[ωB97M-V//r2SCAN+rVV10] 6-fold site of α-AlF3(01-12), reaction Al(NMe2)2* + F* + Ga(NMe2)3(g) → Al(NMe2)3* + GaF(NMe2)2(g) at a top Al atom (originally bonded to 6 F), A = 1.92 nm² per surface cell (remark: not checked against measurements; a state may be metastable): reaction energy of the ligand's uptake = 0.47 eV
[ωB97M-V//r2SCAN+rVV10] bare bixbyite Y2O3(111), reaction Y(SCH3)* + CH3SH(g) → Y(SCH3)2* + H* (on O) at a top Y atom (originally bonded to 5 O), 1.94 nm² cell (remark: not checked against measurements; a state may be metastable): reaction energy of the ligand's uptake = -1.24 eV
[ωB97M-V//r2SCAN+rVV10] fluorine-terminated m-ZrO2(-111) with a F surface density of 18.0 nm⁻², reaction Zr(OH)3* + F* + H2O(g) → Zr(OH)4* + HF(g) at a top Zr atom (originally bonded to 6 F; already out on the surface, 6.4 Å from its lattice site), with surface reconstruction, 1.33 nm² surface cell (remark: not checked against measurements; a state may be metastable; includes a rearrangement of the surface; the surface has many rebuilt forms, and lower ones may exist; the surface is metastable, as it has a lower form): reaction energy of the ligand's uptake = 0.24 eV
[RPBE//r2SCAN+rVV10] GaF3(01-12) with one added GaF3 unit, reaction Ga* + F* + HCOOH(g) → Ga(HCOO)* + HF(g) at the added Ga atom (originally bonded to 6 F), A = 2.01 nm² per surface cell (remark: not checked against measurements; a state may be metastable): reaction energy of the ligand's uptake = -0.26 eV
[HSE06-D3(BJ)//r2SCAN+rVV10] β-ZrF4(100) with one ZrF4 adunit, reaction ZrBr3* + F* + SiBr4(g) → ZrBr4* + SiFBr3(g) at the added Zr atom (originally bonded to 6 F), A = 1.54 nm² per surface cell (remark: not checked against measurements; a state may be metastable): reaction energy of the ligand's uptake = -0.08 eV
[r2SCAN+rVV10] bare β-Ga2O3(010), reaction GaCl3* + CO(g) → GaCl3(CO)* at a top Ga atom (originally bonded to 3 O), 1.37 nm² cell (remark: not checked against measurements; a state may be metastable; the surface is metastable, as it has a lower form): reaction energy of the ligand's uptake = 0.17 eV
[rev-vdW-DF2//r2SCAN+rVV10] fluorine-terminated rutile SnO2(110) at 9.3 F nm⁻², reaction Sn(OiPr)3* + F* + iPrOH(g) → Sn(OiPr)4* + HF(g) at a top Sn atom (originally bonded to 5 O and 1 F), A = 1.29 nm² per surface cell (remark: not checked against measurements; a state may be metastable; crowded by its periodic images; sensitive to the slab's thickness): reaction energy of the ligand's uptake = 0.79 eV
[ωB97M-V//r2SCAN+rVV10] hexacoordinate site on the (100) face of ScF3, reaction Sc* + PMe3(g) → Sc(PMe3)* at a top Sc atom (originally bonded to 6 F), A = 1.62 nm² per surface cell (remark: not checked against measurements; a state may be metastable): reaction energy of the ligand's uptake = -1.19 eV
[HSE06-D3(BJ)//r2SCAN+rVV10] β-ZrF4(100) with one ZrF4 adunit, reaction Zr(NMe3)* + NMe3(g) → Zr(NMe3)2* at the added Zr atom (originally bonded to 6 F), A = 1.54 nm² per surface cell (remark: not checked against measurements): reaction energy of the ligand's uptake = -1.03 eV
[RPBE//r2SCAN+rVV10] amorphous HfOF2 model, reaction Hf* + F* + Sn(acac)2(g) → Hf(acac)* + SnF(acac)(g) at a top Hf atom (originally bonded to 6 F), A = 1.39 nm² per surface cell (remark: not checked against measurements; one site of one small amorphous model): reaction energy of the ligand's uptake = -0.48 eV
[ωB97M-V//r2SCAN+rVV10] GaN(0001) with 3 Cl per 4 outermost Ga atoms, reaction Ga(acnac)* + Cl* + Hacnac(g) → Ga(acnac)2* + HCl(g) (acnac = 4-iminopent-2-en-2-olate) at a top Ga atom (originally bonded to 3 N and 2 Cl), A = 1.05 nm² per surface cell (remark: not checked against measurements; a state is an ion pair, not a neutral adsorbed molecule; a state may be metastable; crowded by its periodic images; the polar slab has an unscreened field): reaction energy of the ligand's uptake = 2.60 eV
[HSE06-D3(BJ)//r2SCAN+rVV10] α-PdCl2(110), reaction Pd(THF)* + THF(g) → Pd(THF)2* at a top Pd atom (originally bonded to 4 Cl), A = 1.55 nm² per surface cell (remark: not checked against measurements; a state may be metastable): reaction energy of the ligand's uptake = -0.56 eV